wet-etch step in which aqueous HF2⁻ breaks the Si-N bond of the SiCN cluster model Si(OH)3-N(CH3)2, 3 additional explicit H₂O, etchant at 1 mol L⁻¹, associative reaction path
functional: ωB97M-V/C-PCM//B3LYP-D4
remark: this method missed its lab check; the change with temperature is unreliable; ωB97M-V's Si-N barriers are far below those from measured etch rates
base-10 logarithm of the per-bond Eyring rate in s⁻¹ at 80 °C and an etchant concentration of 1 mol L⁻¹: 7.9

the aqueous cleavage of the Si-H bond of Si(GeH3)F2-H (a cluster model of SiGe) by OH⁻, 3 further explicit waters, etchant at 1 mol/L, associative path
functional: r2SCAN-D4/SMD//B3LYP-D4
remark: this method missed its lab check; the change with temperature is unreliable; another path, with a much lower barrier, may be taken instead
base-10 logarithm of the per-bond Eyring rate in s⁻¹ at 80 °C and an etchant concentration of 1 mol L⁻¹: 3.6

reaction of the HF2⁻ ion with Ge(SiH3)(OH)2-H (a cluster model of SiGe) in water that breaks the Ge-H bond, 3 additional explicit H₂O, etchant at 1 mol L⁻¹, associative reaction path
functional: r2SCAN-D4/SMD//B3LYP-D4
remark: this method missed its lab check; the change with temperature is unreliable; ωB97M-V's barriers for Ge and SiGe are far above those from measured etch rates
base-10 logarithm of the per-bond Eyring rate in s⁻¹ at 80 °C and an etchant concentration of 1 mol L⁻¹: -1.4

the aqueous cleavage of the Si-N bond of Si(NH2)2F-NHSiH3 (a cluster model of silicon nitride) by F⁻, 4 further explicit waters, etchant at 1 mol/L, associative path
functional: PBE0-D3(BJ)/SMD//B3LYP-D4
remark: this method missed its lab check; the change with temperature is unreliable; probably overstates the barrier, as another protonated group would leave first; ωB97M-V's Si-N barriers are far below those from measured etch rates
base-10 logarithm of the per-bond Eyring rate in s⁻¹ at 80 °C and an etchant concentration of 1 mol L⁻¹: 0.5

HF-mediated Al–N bond scission in the AlN model cluster Al(OH)2(H2O)-NHAl(OH)2(H2O) in water, pathway with the entering group first bound to the metal, at 1 M etchant with 3 more explicit waters
functional: ωB97M-V/C-PCM//B3LYP-D4
remark: this method missed its lab check; the change with temperature is unreliable; the metal has fewer neighbors than in many solids, so may react far more easily than its film; the metal may hold too few waters; ωB97M-V's barriers on metals are below measured ones; forms with a further bridge, which can be much lower, were left out
base-10 logarithm of the per-bond Eyring rate in s⁻¹ at 80 °C and an etchant concentration of 1 mol L⁻¹: 6.9

the aqueous cleavage of the Si-O bond of Si(OSiH3)3-OH (a cluster model of SiO2) by HF, 3 further explicit waters, etchant at 1 mol/L, associative path
functional: DLPNO-CCSD(T)/CBS//B3LYP-D4 plus ωB97M-V/SMD solvation
remark: this method missed its lab check; the change with temperature is unreliable
base-10 logarithm of the per-bond Eyring rate in s⁻¹ at 80 °C and an etchant concentration of 1 mol L⁻¹: 0.3

the aqueous cleavage of the Si-N bond of Si(NH2)2(OH)-NHSiH3 (a cluster model of silicon nitride) by NH3, 3 further explicit waters, etchant at 1 mol/L, associative path
functional: LC-ωPBE-D3(BJ)/SMD//B3LYP-D4
remark: this method missed its lab check; the change with temperature is unreliable; ωB97M-V's Si-N barriers are far below those from measured etch rates
base-10 logarithm of the per-bond Eyring rate in s⁻¹ at 80 °C and an etchant concentration of 1 mol L⁻¹: -1.5

aqueous cleavage of the Si-H bond of Si(SiH3)(CH3)(OH)-H (a cluster model of silicon with carbon) by HF, 3 additional explicit H₂O, etchant at 1 mol L⁻¹, associative reaction path
functional: r2SCAN-D4/SMD//B3LYP-D4
remark: this method missed its lab check; the change with temperature is unreliable
base-10 logarithm of the per-bond Eyring rate in s⁻¹ at 80 °C and an etchant concentration of 1 mol L⁻¹: 2.1

aqueous cleavage of the Si-O bond of SiH-O at a corner of the cage Si4O6, whose other corners bear H (a cluster model of hydrogen silsesquioxane) by HF with H3O⁺, associative mechanism, 3 additional explicit waters, preformed etchant complex at 1 mol/L
functional: r2SCAN-D4/SMD//B3LYP-D4
remark: this method missed its lab check; the change with temperature is unreliable
log10 k (Eyring, per bond, k in s⁻¹, 80 °C, 1 M preassociated etchant): 5.1

Si–O bond scission in aqueous Si(OH)2F-OSi(OH)3, a molecular model of SiO2, by H2O with the aid of NH3, 3 additional explicit H₂O, etchant at 1 mol L⁻¹, associative reaction path
functional: r2SCAN-D4/SMD//B3LYP-D4
remark: this method missed its lab check; the change with temperature is unreliable
base-10 logarithm of the per-bond Eyring rate in s⁻¹ at 80 °C and an etchant concentration of 1 mol L⁻¹: 6.1

the aqueous cleavage of the Si-C bond of Si(OH)3-CH2SiH3 (a cluster model of SiC or SiCO) by F⁻, 4 further explicit waters, etchant at 1 mol/L, associative path
functional: LC-ωPBE-D3(BJ)/SMD//B3LYP-D4
remark: this method missed its lab check; the change with temperature is unreliable
base-10 logarithm of the per-bond Eyring rate in s⁻¹ at 80 °C and an etchant concentration of 1 mol L⁻¹: -11.8

Si–N bond cleavage by HF2⁻ at SiF2-NH in the SiF2NH(SiH2NH)2 ring (silicon nitride cluster model) in aqueous solution, 3 additional explicit H₂O, etchant at 1 mol L⁻¹, associative reaction path
functional: r2SCAN-D4/SMD//B3LYP-D4
remark: this method missed its lab check; the change with temperature is unreliable; ωB97M-V's Si-N barriers are far below those from measured etch rates
base-10 logarithm of the per-bond Eyring rate in s⁻¹ at 80 °C and an etchant concentration of 1 mol L⁻¹: 3.1